First-principles data

We ran harmonic transition-state theory on RPBE//rev-vdW-DF2 on the reaction Ir(cod)* → Ir(cyclo[CH2CH2CHCHCH2CHCHCH])* + H* on Al/Ir-terminated IrAl(110) (cod: 1,5-cyclooctadiene) and found that its log10 of the forward rate coefficient in s⁻¹ at 200 °C is 0.5, its log10 of the forward rate coefficient in s⁻¹ at 300 °C is 2.6, its log10 of the forward rate coefficient in s⁻¹ at 400 °C is 4.1 and its log10 of the backward rate constant in site⁻¹ s⁻¹ at 300 °C and unit coverages is 3.3.

When the step NH<sub>3</sub>* + O* → NH<sub>2</sub>* + OH* on the Ni-terminated δ-Ni<sub>2</sub>Si(100) surface (axis setting b < a < c) is calculated with harmonic transition-state theory on RPBE//rev-vdW-DF2, the log10 of the site-normalized forward rate constant in s⁻¹ at unit coverages, 200 °C is 3.6, the log10 of the site-normalized forward rate constant in s⁻¹ at unit coverages, 300 °C is 5.0, the log10 of the site-normalized forward rate constant in s⁻¹ at unit coverages, 400 °C is 5.9 and the log10 of the backward rate constant in site⁻¹ s⁻¹ at 300 °C and unit coverages is 7.7.

We ran harmonic transition-state theory on RPBE//rev-vdW-DF2 on the reaction Pt(cod)* → Pt* + cod* on Si-terminated PtSi(011) (axes b < a < c) (cod: 1,5-cyclooctadiene) (remark: the saddle has no imaginary mode on a rigid slab) and found that its log10 of the forward rate coefficient in s⁻¹ at 200 °C is -11.4, its log10 of the forward rate coefficient in s⁻¹ at 300 °C is -7.2, its log10 of the forward rate coefficient in s⁻¹ at 400 °C is -4.3 and its log10 of the backward rate constant in site⁻¹ s⁻¹ at 300 °C and unit coverages is -3.0.

When the reaction Al(MeCp)(CH3)2* → Al(CH3)2* + (MeCp)* on Al/Sc-terminated Al3Sc(111) is calculated with harmonic transition-state theory on RPBE//rev-vdW-DF2, the log10 of the forward rate coefficient in s⁻¹ at 200 °C is 12.5, the log10 of the forward rate coefficient in s⁻¹ at 300 °C is 12.5, the log10 of the forward rate coefficient in s⁻¹ at 400 °C is 12.6, the log10 of the backward rate constant in site⁻¹ s⁻¹ at 300 °C and unit coverages is 3.8 and the log10 of the reaction probability per incident gas molecule at 300 °C is -6.3.

When the reaction RhCl(CO)<sub>2</sub>* + O* → RhCl(CO)* + CO<sub>2</sub>* on the Rh(111) surface is calculated with harmonic transition-state theory on optB88-vdW//rev-vdW-DF2 (remark: the same calculation in rev-vdW-DF2 missed its lab check on barriers; the saddle is only one stage's, and another may be higher; a lower path, on which other bonds change too, may exist; DFT didn't follow the whole path), the log10 of the site-normalized forward rate constant in s⁻¹ at unit coverages, 200 °C is -3.4, the log10 of the site-normalized forward rate constant in s⁻¹ at unit coverages, 300 °C is -0.4, the log10 of the site-normalized forward rate constant in s⁻¹ at unit coverages, 400 °C is 1.6 and the log10 of the backward rate constant in site⁻¹ s⁻¹ at 300 °C and unit coverages is 1.9.

When AlFI(ads) → AlI(ads) + F(ads) on Al-terminated Al<sub>3</sub>Ta(110) is calculated with harmonic transition-state theory on r²SCAN+rVV10//rev-vdW-DF2 (remark: the same calculation in rev-vdW-DF2 missed its lab check on barriers), the log10 of the forward rate coefficient in s⁻¹ at 200 °C is 5.1, the log10 of the forward rate coefficient in s⁻¹ at 300 °C is 6.5 and the log10 of the forward rate coefficient in s⁻¹ at 400 °C is 7.5.

When the reaction CHC* → CH* + C* on Si-terminated C49-TiSi2(021) (axes a < c < b) is calculated with harmonic transition-state theory on r²SCAN+rVV10//rev-vdW-DF2 (remark: the same calculation in rev-vdW-DF2 missed its lab check on barriers), the log10 of the forward rate coefficient in s⁻¹ at 200 °C is 5.7, the log10 of the forward rate coefficient in s⁻¹ at 300 °C is 7.0, the log10 of the forward rate coefficient in s⁻¹ at 400 °C is 7.9 and the log10 of the backward rate constant in site⁻¹ s⁻¹ at 300 °C and unit coverages is -1.4.

We ran harmonic transition-state theory on RPBE//rev-vdW-DF2 on H scission step SiHOC(CH<sub>3</sub>)(CHC(CH<sub>3</sub>)(O))* → SiOC(CH<sub>3</sub>)(CHC(CH<sub>3</sub>)(O))* + H* on the (110) facet of Mo and found that its log10 of the forward rate coefficient in s⁻¹ at 200 °C is 9.4, its log10 of the forward rate coefficient in s⁻¹ at 300 °C is 10.0, its log10 of the forward rate coefficient in s⁻¹ at 400 °C is 10.4 and its log10 of the backward rate constant in site⁻¹ s⁻¹ at 300 °C and unit coverages is 9.4.

We ran harmonic transition-state theory on r²SCAN+rVV10//rev-vdW-DF2 on the surface step Ru(C2H5)Cl3* + H* ⟶ RuCl3* + C2H6* on RuAl(100) terminated by Al (remark: the same calculation in rev-vdW-DF2 missed its lab check on barriers; a lower minimum lies just before the saddle) and found that its log10 of the site-normalized forward rate constant in s⁻¹ at unit coverages, 200 °C is 7.2, its log10 of the site-normalized forward rate constant in s⁻¹ at unit coverages, 300 °C is 8.4 and its log10 of the site-normalized forward rate constant in s⁻¹ at unit coverages, 400 °C is 9.2.

When the bond-breaking step RuOF* → RuF* + O* on nitrogen-precovered ruthenium (0001), 5.9 N nm⁻² (1.02 nm² cell) is calculated with harmonic transition-state theory on optB88-vdW//rev-vdW-DF2 (remark: the same calculation in rev-vdW-DF2 missed its lab check on clean surfaces' barriers), the log10 of the forward rate coefficient in s⁻¹ at 200 °C is 10.6, the log10 of the forward rate coefficient in s⁻¹ at 300 °C is 10.8, the log10 of the forward rate coefficient in s⁻¹ at 400 °C is 11.1 and the log10 of the backward rate constant in site⁻¹ s⁻¹ at 300 °C and unit coverages is 7.4.

We ran harmonic transition-state theory on rev-vdW-DF2 on the reaction CH3C(O)CHC(O)O* → CH3C(CH)O* + CO2* on Cu(111) (remark: this method missed its lab check on barriers) and found that its log10 of the forward rate coefficient in s⁻¹ at 200 °C is 6.0, its log10 of the forward rate coefficient in s⁻¹ at 300 °C is 7.4, its log10 of the forward rate coefficient in s⁻¹ at 400 °C is 8.4 and its log10 of the backward rate constant in site⁻¹ s⁻¹ at 300 °C and unit coverages is 5.7.

We ran harmonic transition-state theory on r²SCAN+rVV10//rev-vdW-DF2 on the reaction acac* + O* → CH3C(O)CC(CH3)O* + OH* on Ir(111) (acac: acetylacetonate) (remark: the same calculation in rev-vdW-DF2 missed its lab check on barriers) and found that its log10 of the site-normalized forward rate constant in s⁻¹ at unit coverages, 200 °C is 5.1, its log10 of the site-normalized forward rate constant in s⁻¹ at unit coverages, 300 °C is 6.6, its log10 of the site-normalized forward rate constant in s⁻¹ at unit coverages, 400 °C is 7.7 and its log10 of the backward rate constant in site⁻¹ s⁻¹ at 300 °C and unit coverages is 4.0.

When the MoSi<sub>2</sub>(10-11) surface reaction MoF<sub>6</sub>* → MoF<sub>5</sub>* + F* (hexagonal crystal structure, Si-terminated slab) is calculated with harmonic transition-state theory on RPBE//rev-vdW-DF2 (remark: the surface itself rearranges), the log10 of the forward rate coefficient in s⁻¹ at 200 °C is 2.7, the log10 of the forward rate coefficient in s⁻¹ at 300 °C is 4.3, the log10 of the forward rate coefficient in s⁻¹ at 400 °C is 5.4, the log10 of the backward rate constant in site⁻¹ s⁻¹ at 300 °C and unit coverages is 1.4 and the log10 of the reaction probability per incident gas molecule at 300 °C is -3.0.

We ran harmonic transition-state theory on rev-vdW-DF2 on the breakup of surface-bound TiNI into an adsorbed TiN fragment and one iodine adatom on the nitrogen/titanium-terminated (100) face of TiN (remark: this method missed its lab check on barriers; no saddle was found on the path) and found that its log10 of the forward rate coefficient in s⁻¹ at 200 °C is 2.2, its log10 of the forward rate coefficient in s⁻¹ at 300 °C is 4.2, its log10 of the forward rate coefficient in s⁻¹ at 400 °C is 5.6 and its log10 of the backward rate constant in site⁻¹ s⁻¹ at 300 °C and unit coverages is 12.5.

We ran harmonic transition-state theory on RPBE//rev-vdW-DF2 on CH<sub>3</sub>Cl* → CH<sub>3</sub>* + Cl* on the Ni/Si-terminated NiSi(010) surface (lattice parameters b < a < c) (remark: the reactant is unbound in this method, so this means little) and found that its log10 of the forward rate coefficient in s⁻¹ at 200 °C is 7.1, its log10 of the forward rate coefficient in s⁻¹ at 300 °C is 8.3 and its log10 of the forward rate coefficient in s⁻¹ at 400 °C is 9.2.

When the reaction AlH(iPr-amd)* → Al(iPr-amd)* + H* on Co(0001) (iPr-amd: N,N'-diisopropylacetamidinate) is calculated with harmonic transition-state theory on optB88-vdW//rev-vdW-DF2 (remark: the same calculation in rev-vdW-DF2 missed its lab check on barriers), the log10 of the forward rate coefficient in s⁻¹ at 200 °C is 10.6, the log10 of the forward rate coefficient in s⁻¹ at 300 °C is 11.0, the log10 of the forward rate coefficient in s⁻¹ at 400 °C is 11.3 and the log10 of the backward rate constant in site⁻¹ s⁻¹ at 300 °C and unit coverages is -2.3.

When *Mo(NH)F<sub>4</sub> → *Mo(HF)NF<sub>3</sub> on β-Mo<sub>2</sub>N(001) (Mo/N termination) is calculated with harmonic transition-state theory on RPBE//rev-vdW-DF2, the log10 of the forward rate coefficient in s⁻¹ at 200 °C is 2.2, the log10 of the forward rate coefficient in s⁻¹ at 300 °C is 4.1, the log10 of the forward rate coefficient in s⁻¹ at 400 °C is 5.5 and the 300 °C reverse rate constant, log10(k/s⁻¹) is 11.8.

When the reaction AlH(Me-amd)* → AlH* + Me-amd* on Al-terminated θ-CuAl2(001) (Me-amd: N,N'-dimethylacetamidinate) is calculated with harmonic transition-state theory on rev-vdW-DF2 (remark: this method missed its lab check on barriers), the log10 of the forward rate coefficient in s⁻¹ at 200 °C is 8.4, the log10 of the forward rate coefficient in s⁻¹ at 300 °C is 9.5, the log10 of the forward rate coefficient in s⁻¹ at 400 °C is 10.2 and the log10 of the backward rate constant in site⁻¹ s⁻¹ at 300 °C and unit coverages is 8.1.

When the reaction CHCHCCHCH* → CHCHCCHC* + H* on Ni(111) is calculated with harmonic transition-state theory on r²SCAN+rVV10//rev-vdW-DF2 (remark: the same calculation in rev-vdW-DF2 missed its lab check on barriers), the log10 of the forward rate coefficient in s⁻¹ at 200 °C is 6.3, the log10 of the forward rate coefficient in s⁻¹ at 300 °C is 7.5, the log10 of the forward rate coefficient in s⁻¹ at 400 °C is 8.4 and the log10 of the backward rate constant in site⁻¹ s⁻¹ at 300 °C and unit coverages is 8.1.

We ran harmonic transition-state theory on RPBE//rev-vdW-DF2 on the decomposition of chemisorbed or physisorbed Hf(NH<sub>3</sub>) to surface-bound Hf(NH<sub>2</sub>) and H on Hf/N-terminated HfN(100) (remark: the program warned about an electronic state; the barrier may be too low, as DFT didn't follow the whole path) and found that its log10 of the forward rate coefficient in s⁻¹ at 200 °C is 10.1, its log10 of the forward rate coefficient in s⁻¹ at 300 °C is 10.5, its log10 of the forward rate coefficient in s⁻¹ at 400 °C is 10.7 and its log10 of the backward rate constant in site⁻¹ s⁻¹ at 300 °C and unit coverages is -0.4.

We ran harmonic transition-state theory on optB88-vdW//rev-vdW-DF2 on the reaction cyclo[C(CH2CH3)CH2CH2CH2CH2]* → cyclo[C(CH2CH3)CH2CH2CH2CH]* + H* on Si-terminated IrSi(011) (axes b < a < c) (remark: the same calculation in rev-vdW-DF2 missed its lab check on barriers) and found that its log10 of the forward rate coefficient in s⁻¹ at 200 °C is 3.4, its log10 of the forward rate coefficient in s⁻¹ at 300 °C is 5.1, its log10 of the forward rate coefficient in s⁻¹ at 400 °C is 6.3 and its log10 of the backward rate constant in site⁻¹ s⁻¹ at 300 °C and unit coverages is 7.9.

When CoCl<sub>2</sub>* + SiI<sub>3</sub>* -> CoCl* + SiClI<sub>3</sub>* on Si-terminated CoSi<sub>2</sub> (111) is calculated with harmonic transition-state theory on r²SCAN+rVV10//rev-vdW-DF2 (remark: the same calculation in rev-vdW-DF2 missed its lab check on barriers; further bonds break past the saddle), the log10 of the site-normalized forward rate constant in s⁻¹ at unit coverages, 200 °C is 0.3, the log10 of the site-normalized forward rate constant in s⁻¹ at unit coverages, 300 °C is 2.5, the log10 of the site-normalized forward rate constant in s⁻¹ at unit coverages, 400 °C is 4.2 and the log10 of the backward rate constant in site⁻¹ s⁻¹ at 300 °C and unit coverages is 13.1.

When WOCl<sub>4</sub>(ads) → WCl<sub>4</sub>(ads) + O(ads) on the W(110) surface is calculated with harmonic transition-state theory on rev-vdW-DF2 (remark: this method missed its lab check on barriers; it probably has a faster way to split), the log10 of the forward rate coefficient in s⁻¹ at 200 °C is 11.2, the log10 of the forward rate coefficient in s⁻¹ at 300 °C is 11.5, the log10 of the forward rate coefficient in s⁻¹ at 400 °C is 11.7, the log10 of the backward rate constant in site⁻¹ s⁻¹ at 300 °C and unit coverages is 2.0 and the log10 of the reaction probability per incident gas molecule at 300 °C is 0.0.

We ran harmonic transition-state theory on optB88-vdW//rev-vdW-DF2 on the decomposition of chemisorbed or physisorbed CH<sub>3</sub>CCH<sub>2</sub> to surface-bound CH<sub>2</sub>CCH<sub>2</sub> and H on Al/Rh-terminated RhAl(110) (remark: the same calculation in rev-vdW-DF2 missed its lab check on barriers) and found that its log10 of the forward rate coefficient in s⁻¹ at 200 °C is 9.1, its log10 of the forward rate coefficient in s⁻¹ at 300 °C is 9.8, its log10 of the forward rate coefficient in s⁻¹ at 400 °C is 10.2 and its log10 of the backward rate constant in site⁻¹ s⁻¹ at 300 °C and unit coverages is 7.9.

When the elementary step SiI* → I* + Si* on the Si-terminated NiSi<sub>2</sub>(111) slab is calculated with harmonic transition-state theory on optB88-vdW//rev-vdW-DF2 (remark: the same calculation in rev-vdW-DF2 missed its lab check on barriers; the saddle is mainly another motion than the bond's breaking), the log10 of the forward rate coefficient in s⁻¹ at 200 °C is 9.2, the log10 of the forward rate coefficient in s⁻¹ at 300 °C is 9.8, the log10 of the forward rate coefficient in s⁻¹ at 400 °C is 10.2 and the log10 of the backward rate constant in site⁻¹ s⁻¹ at 300 °C and unit coverages is 6.0.

We ran harmonic transition-state theory on optB88-vdW//rev-vdW-DF2 on *SiIN(CH<sub>3</sub>)<sub>2</sub> → *N(CH<sub>3</sub>)<sub>2</sub> + *SiI on the Si-terminated (112) facet of tetragonal-phase WSi<sub>2</sub> (remark: the same calculation in rev-vdW-DF2 missed its lab check on barriers) and found that its log10 of the forward rate coefficient in s⁻¹ at 200 °C is 11.8, its log10 of the forward rate coefficient in s⁻¹ at 300 °C is 12.1, its log10 of the forward rate coefficient in s⁻¹ at 400 °C is 12.2 and its log10 of the backward rate constant in site⁻¹ s⁻¹ at 300 °C and unit coverages is 9.6.

When the reaction Si<sub>2</sub>H<sub>6</sub>* → SiH<sub>3</sub>SiH<sub>2</sub>* + H* on Ru/Si-terminated CsCl-type RuSi(110) is calculated with harmonic transition-state theory on rev-vdW-DF2 (remark: this method missed its lab check on barriers; an adsorbate has partly split; it probably has a faster way to split), the log10 of the forward rate coefficient in s⁻¹ at 200 °C is 9.3, the log10 of the forward rate coefficient in s⁻¹ at 300 °C is 10.2 and the log10 of the forward rate coefficient in s⁻¹ at 400 °C is 10.8.

When the reaction CH4* → CH3* + H* on Al-terminated γ-TiAl(110) is calculated with harmonic transition-state theory on r²SCAN+rVV10//rev-vdW-DF2 (remark: the same calculation in rev-vdW-DF2 missed its lab check on barriers; the slab's lower magnetic state isn't used), the log10 of the forward rate coefficient in s⁻¹ at 200 °C is -4.4, the log10 of the forward rate coefficient in s⁻¹ at 300 °C is -1.8, the log10 of the forward rate coefficient in s⁻¹ at 400 °C is -0.1 and the log10 of the reaction probability per incident gas molecule at 300 °C is -13.4.